{"compound": "non-crystalline In–Ga–Zn oxide with [In]:[Ga]:[Zn] = 2:3:1", "system": "O atom (bonded to 2 Ga and 1 Zn at 1.85 to 1.98 Å), non-defective cell, melt-quench realization 4", "method": "HSE06 on r2SCAN geometries", "remark": "such values missed their lab check; a learned potential made the glass", "¹⁷O quadrupole coupling C_Q (eQV_zz/h) [MHz]": 5.97}
{"compound": "InP", "space_group": "F-43m", "system": "interstitial Be at the P core of the 30° Shockley partial, Burgers vector 1/6⟨112⟩, line along ⟨110⟩, glide plane (111), core structure: glide set, with its core atoms paired along the line, one defect per 16.7 Å of line", "method": "HSE06 on r2SCAN geometries", "remark": "the same calculation in r2SCAN missed its lab check in Si", "E_b to the dislocation (E_b > 0 attractive), E_F at midgap, q_core = 0, q_bulk = +2 [eV]": 1.57}